DFT results

the 180° domain wall on (21-30) in wurtzite CdS, an IDB* with a kink every 2½ cells, whose step moves those kinks, at -3% biaxial strain across the polar axis by r2SCAN+rVV10 → mean Cd bond length inside a domain 2.511 Å, mean Cd bond length at the domain wall 2.507 Å, mean bond length of Cd at the moving wall's transition state 2.501 Å